Calculated properties

We ran r2SCAN+rVV10 on C₂₂H₁₈CoN₂O₁₀ (#2) and found that its site-resolved magnetic moment (Co) is 2.61 μ_B.
When NiPtIrO₆ (#163) is calculated with r²SCAN, the site-resolved magnetic moment (Ni) is -1.49 μ_B, the site-resolved magnetic moment (Pt) is 0.11 μ_B, the site-resolved magnetic moment (Ir) is 0.90 μ_B and the site-resolved magnetic moment (O) is 0.17 μ_B.
We ran r²SCAN on ZrMnRh₂ (#123) and found that its site-resolved magnetic moment (Zr) is -0.08 μ_B, its site-resolved magnetic moment (Mn) is 4.08 μ_B and its site-resolved magnetic moment (Rh) is 0.37 μ_B.
We ran r²SCAN on AgCuNi₂F₈ (#65) and found that its site-resolved magnetic moment (Ag) is -0.37 μ_B, its site-resolved magnetic moment (Cu) is -0.89 μ_B and its site-resolved magnetic moment (Ni) is 1.64 μ_B.